Sr₂EuSbBr₃ (P4/mmm) by r2SCAN+rVV10 -> magnitude of the Eu spin magnetic moment with spin-orbit coupling 6.90 μ_B
Cs₂SrU₃Se₈ (R3m) by r2SCAN+rVV10 -> magnitude of the U spin magnetic moment with spin-orbit coupling 1.88 μ_B, total spin magnetic moment with spin-orbit coupling 5.68 μB per formula unit
Hg₃RuF₆ (P3̄1m) by r2SCAN -> magnitude of the Ru spin magnetic moment with spin-orbit coupling 1.55 μ_B
Ta2FeCo3 (R-3m) by r2SCAN -> magnitude of the Ta spin magnetic moment with spin-orbit coupling 0.16 μ_B, magnitude of the Fe spin magnetic moment with spin-orbit coupling 2.57 μ_B, magnitude of the Co spin magnetic moment with spin-orbit coupling 1.57 μ_B, total spin magnetic moment with spin-orbit coupling 7.26 μB per formula unit
GdPt₂Si₂ (P4/nmm) by r2SCAN -> magnitude of the Gd spin magnetic moment with spin-orbit coupling 7.06 μ_B
Sc₂TaCo₉ (R3̄m) by r2SCAN -> magnitude of the Sc spin magnetic moment with spin-orbit coupling 0.36 μ_B, magnitude of the Ta spin magnetic moment with spin-orbit coupling 0.43 μ_B, total spin magnetic moment with spin-orbit coupling 11.93 μB per formula unit
FrAmCl₆ (R3̄m) by r2SCAN+rVV10 -> magnitude of the Am spin magnetic moment with spin-orbit coupling 4.45 μ_B
EuIrGe₃ (I4mm) by r2SCAN -> magnitude of the Eu spin magnetic moment with spin-orbit coupling 6.71 μ_B